monoclinic ZrO<sub>2</sub> (P2<sub>1</sub>/c), O<sub>i</sub> center, charge +1, spin 1/2, about C1 symmetry, nucleus: Zr with 7 O at 2.07 to 2.27 Å, 3.25 Å from the atom with the most spin; PBEsol on HSE06 geometries (remark: this charge is never the stable one; the isotropic part is numerically unsure by about 3 MHz; the isotropic part lacks core polarization); ⁹¹Zr isotropic hyperfine coupling constant: 3.25 MHz